First-principles data

r2SCAN meta-GGA predicts that Ru substituting for Al at the Σ3 (112)[1-10] symmetric tilt grain boundary in CsCl-type IrAl (substituting on the most open Al site, one solute atom per 0.88 nm²) (remark: not checked against measurements) has a segregation energy from substitutional solution in the IrAl bulk (negative when the solute is bound) of -0.54 eV.